Calculated properties

r2SCAN meta-GGA run on scandium monogermanide/InAlAs2(001) interface finished: specific interfacial energy = 0.05 J m⁻²
r2SCAN meta-GGA run on CaMg2 on H-terminated diamond(111) finished: specific interfacial energy = -0.36 J m⁻²
r2SCAN meta-GGA run on scandium/beryllium telluride (001) interface finished: specific interfacial energy = -1.73 J m⁻²
r2SCAN meta-GGA run on Ti2Cu3 on AlP(001) finished: specific interfacial energy = -0.08 J m⁻²
r2SCAN meta-GGA run on IrSn2/β-Ga2O3(001) interface finished: specific interfacial energy = 1.33 J m⁻²
r2SCAN meta-GGA run on dicobalt silicide/F-terminated diamond(001) interface finished: specific interfacial energy = -2.15 J m⁻²
r2SCAN meta-GGA run on VB2 on N-terminated diamond(001) finished: specific interfacial energy = 2.56 J m⁻²
r2SCAN meta-GGA run on ZrC on GaAs(001) finished: specific interfacial energy = 0.69 J m⁻²
r2SCAN meta-GGA run on titanium carbide/O-terminated diamond(110) interface finished: specific interfacial energy = -2.70 J m⁻²
r2SCAN meta-GGA run on Rh2Ge/AlGaN2(0001) interface finished: specific interfacial energy = 1.82 J m⁻²
r2SCAN meta-GGA run on dicalcium nitride/AlGaN2(0001) interface finished: specific interfacial energy = 0.88 J m⁻²
r2SCAN meta-GGA run on dysprosium/zinc selenide (001) interface finished: specific interfacial energy = -3.36 J m⁻²